Computed values

[AsO2(HPO4)(OH)]²⁻ in aqueous solution, tetrahedral, singlet, ligand bound by 1 phosphoryl O, protonated at phosphoryl O; ligand, in any protonation state: phosphate
functional: ωB97M-V/SMD//B3LYP-D4 with no outer waters
Wiberg bond order from As to the ligand's phosphoryl O: 0.62
lowest Wiberg bond order from As to oxo: 1.07
highest Wiberg bond order from As to oxo: 1.17
Wiberg bond order from As to hydroxide: 0.72